Simulation summary

compound & space group & system & theory & remark & result \\
\hline
Ca$_2$RhPdSn$_4$ & Amm2 & - & optB86b-vdW & - & DOS within ~0.4 eV of E$_F$ 0.381 states/eV per atom \\
Ca$_2$Cu$_4$GaSi$_3$ & P$\bar{4}$m2 & - & mBEEF & - & DOS within ~0.4 eV of E$_F$ 0.386 states/eV per atom \\
VMo$_7$ & R$\bar{3}$m & - & PBEsol & - & DOS within ~0.4 eV of E$_F$ 0.570 states/eV per atom \\
ZnCu2Al2Te6 & P1 & - & r2SCAN & - & DOS within ~0.4 eV of E$_F$ 0.443 states/eV per atom; mixing energy relative to Zn$_3$Al$_2$Te$_6$ and Cu$_3$Al$_2$Te$_6$ in the R3 structure 14.05 meV atom⁻¹ \\
Sc2MnAgC & P4/mmm & neutral Mn vacancy, 30-atom cell & PBEsol & not the ground state; doubtful: the cells may be in different spin or electronic states, so their differences needn't come from the stated change & DOS within ~0.4 eV of E$_F$ 0.753 states/eV per atom; spin polarisation of the electronic states near the Fermi level -14.10 %; net spin magnetic moment per cell 2.56 μB; largest local magnetic moment (spin contribution) 1.729 μB \\
NbV$_2$Cr$_{21}$ & C2/m & - & PBEsol & - & DOS within ~0.4 eV of E$_F$ 0.656 states/eV per atom; Hill shear modulus 119.0 GPa; VRH-averaged elastic modulus E 310.7 GPa; maximum zone-centre phonon frequency ω$_{max}$ of the modelled cell 355.8 cm⁻¹; mixing energy relative to VCr$_7$ and NbCr$_7$ in the P4/mmm structure 3.034 meV atom⁻¹; Poisson's ratio (Hill) 0.306 \\
PtPd$_4$Cu$_3$ & Pmma & neutral Cu antisite on the Pt site, 32-atom supercell & PBEsol & - & DOS within ~0.4 eV of E$_F$ 0.900 states/eV per atom \\
Mo$_3$PtSe$_3$STe$_4$ & Cm & - & PBEsol & - & DOS within ~0.4 eV of E$_F$ 0.371 states/eV per atom; mixing energy relative to Mo$_3$PtS$_4$Te$_4$ and Mo$_3$PtSe$_4$Te$_4$ in the R3m structure 1.464 meV atom⁻¹ \\